Computed values

The band of the Si-O stretch of OH bonded to Si (2 modes per cell) at the reacting site after the step O-HfCl3* + NH3 → O-HfCl2(NH2)* + HCl (earlier: HfCl4 binds at O-H and loses Cl as HCl) on α-cristobalite SiO2(101) surface with 4.9 single silanol groups per nm² (computational cell 1.6 nm² in area) was studied in PBEsol (remark: another conformer than in r2SCAN+rVV10; the product may have lower forms), where its average length of the bonds undergoing the stretching vibration equals 1.619 Å.
Within r2SCAN+rVV10, the band of the C-C stretch of CH2 bonded to C and Si (mixed with the C-C stretch of CH3 bonded to C; rock of CH3 bonded to C; the lower in wavenumber of 2 such; one mode per cell) at the reacting site after the step Si-H* + Si(nPr)Cl3 → Si-Si(nPr)Cl2* + HCl on hydrogen-terminated silicon (100)-(2×1) with one hydrogen atom at each end of every dimer (computational cell 1.2 nm² in area) (remark: the product may have lower forms) is found to have an average length of the bonds undergoing the stretching vibration of 1.532 Å, a bond-projected interatomic force constant in Cartesian coordinates of 16.7 eV/Å² and a relative weight of the specified vibration in the band of 34 %.